Simulation summary

r²SCAN predicts that orthorhombic Bi2SiO5 in Cmc2_1, #36 has a median optical excitation energy of 7.552 eV.

r²SCAN predicts that β-MgMoO4 has a median optical excitation energy of 7.866 eV.

PBE0 predicts that trigonal NaCuTiF6 in P312, #149 has a median optical excitation energy of 8.724 eV.

r²SCAN gives monoclinic ordered Sn0.5Si0.5 in P2_1, #4 a median optical excitation energy of 2.406 eV and an alloy formation energy referenced to the P43212 phases of silicon and tin of 120.4 meV per atom.

WC predicts that MgGaAlS3Se in Cm has a median optical excitation energy of 6.005 eV.

DD-r2SCANH gives orthorhombic MgTeMoO6 in P2_12_12, #18 a median optical excitation energy of 9.130 eV.

HSE predicts that beta-Zn2V2O7 in C2/m has a median optical excitation energy of 7.115 eV.

rev-vdW-DF2 gives rhombohedral Mg2SbAsSe6 in R3, #146 a median optical excitation energy of 3.340 eV and a MgSbSe3–MgAsSe3 mixing energy (R-3 endmembers as reference) of 2.011 meV per atom.

HSE06+D3(BJ) predicts that monoclinic ordered Sn0.5Si0.5STe in P2_1, #4 has a median optical excitation energy of 5.572 eV.

HSE predicts that tetragonal LuNbO4 in I4_1/amd, #141 has a median optical excitation energy of 10.39 eV.

mBJ predicts that Rh2P2SeS in P21 has a median optical excitation energy of 3.743 eV.

r²SCAN gives tetragonal TaNbO5 in P4/nmm, #129 a median optical excitation energy of 7.092 eV.

evGW@r2SCAN gives monoclinic Li10CuAgO8 in C2/m, #12 a median optical excitation energy of 9.141 eV.

LAK predicts that Na2Sb2Se3S in Pm has a median optical excitation energy of 3.834 eV.

evGW@r2SCAN gives Be4Si4SbNAs6 in P1 a median optical excitation energy of 5.106 eV.

GW (G0W0@r2SCAN) gives triclinic ordered ZnAs1.25P0.75 in P1, #1 a median optical excitation energy of 5.070 eV.